Calculated properties

Mn at the bcc Mo Σ11 (332)[1-10] symmetric tilt boundary, 0.93 nm² per solute atom / DFT-r2SCAN (remark: this method missed its lab check) / segregation energy at the preferred site with respect to the substitutional position in bulk Mo (negative = exothermic): -0.51 eV